Calculated properties

Within hybrid DFT (HSE06), TiZr2Ba3O9 (P-3m1, #164) is found to have a theoretical VBM–CBM gap of 4.09 eV.